Computed values

crystal & symmetry & system & theory & remark & result & experiment \\
\hline
β-BeO & - & +1% biaxial strain in the (110) plane & hybrid DFT (HSE06) & - & calculated E_g^dir 8.906 eV & unstrained BeO (P63mc): band gap 10.6 eV \\
Hf3AuCu2 & P4/mmm, No. 123 & - & DFT-PBEsol & - & mean atomic volume 17 Å³/atom & - \\
B3Al2As4Sb & R3m, No. 160 & - & DFT-PBEsol & - & minimum optical phonon frequency ω_min at the Γ point (imaginary modes negative) 50.65 1/cm & - \\
BaZn2GaSn & I4mm & - & r²SCAN+SOC & - & mean atomic volume 24 Å³/atom & - \\
Cs2NaCdF6 & Fm-3m, No. 225 & at 4 GPa & DFT (r2SCAN) & - & mean atomic volume 16 Å³/atom & - \\
CaInAlCl5F & P1, No. 1 & - & hybrid DFT (HSE06) & - & ΔE_f -2.0 eV per atom & - \\
AgNO3 & R-3c & +3% shear strain between [0001] and [11-20] & DFT (r2SCAN) & without LO-TO splitting & ω_max(Γ) 1332 1/cm & - \\
Cs2SCl4IBr & I4mm & - & PET-MAD-S 1.6 (machine-learned potential) & - & ΔE_f -1.2 eV per atom & - \\
Hg4O2TeS & Cm, No. 8 & - & DFT (LDA) & doubtful: it includes the strain energy of another functional's geometry & mixing enthalpy with respect to Cm Hg2OS and Cm Hg2OTe 0.888 meV atom⁻¹ & - \\
Zn3SnTe4 & I-42m, No. 121 & - & DFT (LDA) & doubtful: the gap is so narrow that the bands may be crossed or inverted & calculated E_g^dir 1.036 eV & - \\
CaCu4Sn & F-43m, No. 216 & - & mBEEF & - & mean atomic volume 16 Å³/atom & - \\
Sc2RuNi & P4/mmm, No. 123 & - & vdW-DF3-opt1 & - & minimum optical phonon frequency ω_min at the Γ point (imaginary modes negative) 140.9 1/cm & - \\